Calculated properties

crystal, case, theory, remark, isotropic hyperfine coupling A_iso of the ⁷³Ge nucleus [MHz], ⁷³Ge dipolar hyperfine constant T (A∥ = a_iso + 2T) [MHz]
Ge, "v(Ge)–C(Ge), at the measured lattice, charge -3, spin 1/2, about Cs symmetry, nucleus: Ge with 1 C at 1.99 Å and 3 Ge at 2.49 to 2.51 Å, 1.99 Å from the atom with the most spin, mean of 3 alike", PBEsol on HSE06 geometries, the isotropic part lacks core polarization, 5.36, -0.06